Calculated properties

Crystal  Symmetry  Case  expt.  Theory  Remark  Result
Ta2HfW5  P-4m2  -  -  HSE06  -  formation enthalpy 0.0 eV per atom
cadmium germanium nitride (CdGeN2)  R-3m, #166  -  -  PET-OMAD-S (machine-learned potential)  -  formation enthalpy 0.7 eV per atom
SrCa2P2 (strontium calcium phosphide)  P-3m1, #164  -  -  r2SCAN  -  C13 29.71 GPa; C33 53.54 GPa; C44 35.76 GPa; Voigt-Reuss-Hill Poisson ratio ν_VRH 0.259; polycrystalline longitudinal elastic wave velocity vl 5.402 km s⁻¹; S-wave velocity of the polycrystalline material 3.079 km s⁻¹
scheelite SrWO4  I41/a  -  formation enthalpy = -398.3 kcal/mol (298 K)  WC  doubtful: it includes the strain energy of another functional's geometry  formation enthalpy -2.8 eV per atom
SnGeSeTe  P2_1/m, #11  -  -  rVV10  -  lowest Γ-point phonon frequency excluding acoustic modes (imaginary reported as negative) 24.35 cm-1
VWSe2Te2  P3m1  -  -  SCAN+rVV10  -  volume per atom 23 Å3/atom
Ca2HFCl2  P-4m2  -  -  SevenNet-l3i5+D3(BJ) (machine-learned potential)  -  volume per atom 17 Å3/atom
Li2TiCrS4 (lithium titanium chromium sulfide)  P2/m, #10  -  -  HSE06  -  lowest Γ-point phonon frequency excluding acoustic modes (imaginary reported as negative) -217.9 cm-1
Mg2Y6Ga3Si (magnesium yttrium gallium silicide)  I4mm, #107  -  -  HSE06  -  calculated band-gap energy 0.0 eV
MgZnO2  Pmn21  -0.8% biaxial strain in the (001) plane  -  optPBE-vdW  -  volume per atom 13 Å3/atom
2H-tungsten(IV) sulfide  -  -  -  PET-MAD-S 1.6+D3(BJ) (machine-learned potential)  -  lowest Γ-point phonon frequency excluding acoustic modes (imaginary reported as negative) 28.31 cm-1
CaYSe2 (calcium yttrium selenide)  R-3m, #166  -  -  SevenNet-l3i5 (machine-learned potential)  -  lowest Γ-point phonon frequency excluding acoustic modes (imaginary reported as negative) 119.5 cm-1
ScAuOSe  Cmme, #67  -  -  MACE-MPA-0 (machine-learned potential)  -  bulk elastic modulus 69 GPa
HfPtPdAu intermetallic  I-4m2, #119  on the lattice of HfPtPdCu  -  r2SCAN  -  lowest Γ-point phonon frequency excluding acoustic modes (imaginary reported as negative) 131.7 cm-1
MgScHf intermetallic  P3m1, #156  -  -  r2SCAN  without LO-TO splitting  maximum zone-center phonon frequency (no LO-TO splitting) 236 cm-1
AuSbS2  Pm  -  -  rev-vdW-DF2  -  formation enthalpy 0.0 eV per atom